Calculated properties

Task: estimate the r2SCAN meta-GGA result for the (110) face of Sc12Co6Te (Im-3, cubic) (remark: on (110), C next to Co and Sc, H to Co).
Answer: dissociation barrier of adsorbed CH4 (r2SCAN) 0.68 eV, activation barrier Ea for dissociative adsorption of CH4(g) calculated with the r2SCAN functional 0.481 eV and DFT-r2SCAN transition-state energy for bond cleavage in CH4 0.48 eV

Task: estimate the r2SCAN meta-GGA result for the (12-31) face of Ba2Mg12Zn7 (P-6, hexagonal) (remark: on the MgZn2 side of (12−31), C next to Ba and Mg, H to Ba, Mg and Zn).
Answer: dissociation barrier of adsorbed CH4 (r2SCAN) 1.44 eV, activation barrier Ea for dissociative adsorption of CH4(g) calculated with the r2SCAN functional 1.28 eV, EFS(CH4 dissociation, adjacent fragments, r²SCAN) 0.14 eV and DFT-r2SCAN transition-state energy for bond cleavage in CH4 1.28 eV

Task: estimate the r2SCAN meta-GGA result for the (111) face of Zr2Zn3Ga (Fmmm, orthorhombic) (remark: on (111), C next to Zr, H to Zn and Zr).
Answer: dissociation barrier of adsorbed CH4 (r2SCAN) 0.83 eV, activation barrier Ea for dissociative adsorption of CH4(g) calculated with the r2SCAN functional 0.602 eV and DFT-r2SCAN transition-state energy for bond cleavage in CH4 0.60 eV

Task: estimate the r2SCAN meta-GGA result for the (011) face of Li4Ho3Sn4 (Immm, orthorhombic) (remark: on (011), C next to Ho, H to Ho and Sn).
Answer: dissociation barrier of adsorbed CH4 (r2SCAN) 1.29 eV, activation barrier Ea for dissociative adsorption of CH4(g) calculated with the r2SCAN functional 1.018 eV and DFT-r2SCAN transition-state energy for bond cleavage in CH4 1.02 eV